First-principles data

| Crystal | Space group | System | Theory | Remark | Result |
|---|---|---|---|---|---|
| KNCO | R3m | Ge substituting for N, 1 in 16 | LDA | - | M_tot per cell 1 μB; largest local spin magnetic moment μ_spin 0.460 μB |
| Mg3Ca4 | R-3 | - | LDA | - | density of electronic states g(E) within roughly 0.4 eV on either side of the Fermi level 0.869 states/eV per atom |
| GaNb | I41/amd | (001) surface plane, 4.9 Å thick film | PBEsol | - | vacuum work function 4.01 eV |
| BiKSe2 | R3m | (11-20) surface plane, 6.3 Å thick film | PBEsol | - | ionization potential (IP) 4.40 eV |
| Hf3ZrC4 | Pm-3m | - | mBEEF | - | density of electronic states g(E) within roughly 0.4 eV on either side of the Fermi level 0.125 states/eV per atom |
| Ba6Zn6Ge3Sn2Si | P-62m | - | BLYP | - | density of electronic states g(E) within roughly 0.4 eV on either side of the Fermi level 0.304 states/eV per atom |
| B6P5Sb | Cm | neutral Sb antisite on the P site (site 4 of 5), 48-atom cell, chemical potentials of the pure elements | PBEsol | doubtful: the cell isn't fully relaxed | E_f 2.24 eV |
| Nb7B6S | C2 | middle pair | HSE06 | - | density of electronic states g(E) within roughly 0.4 eV on either side of the Fermi level 0.315 states/eV per atom |
| Ru3CoAl4 | P4/mmm | neutral Al vacancy (8-fold site), 32-atom cell | r2SCAN | - | density of electronic states g(E) within roughly 0.4 eV on either side of the Fermi level 0.756 states/eV per atom |
| TiBaO3 | C2221 | Se substitutional on O (site 3 of 5), site fraction 1/18 | PBEsol | - | substitutional energy 4.49 eV |
| HfGe2BiO8 | I-4m2 | - | PBEsol | without LO-TO splitting | maximum zone-center phonon frequency (no LO-TO splitting) 837 1/cm |
| Ag2MgSiS4 | I-42m | - | PET-MAD-S 1.6+D3(BJ) (machine-learned potential) | - | atomic volume 21.3 Å³ per atom |